1. Si dangling bond (Ge, O, Si back bonds) near the interface in HfO2/SiO2/Si0.75Ge0.25(001) strained to match Si, 0.6 Å into the Si0.75Ge0.25 from interface 1, the upper (001) face of Si0.75Ge0.25 against SiO2, total charge -1, reaction: Si-H + H in a bond of the channel → bare Si + H2: r²SCAN (remark: one path at one site in one model; the bonds that change differ from those named; an end point may not be fully relaxed; more than one step, with one saddle converged; the same calculation in HSE06 missed its lab check) energy of the transition state relative to the neutral dangling bond alone, H2 in the gas and an electron at the conduction edge of Si0.75Ge0.25 1.13 eV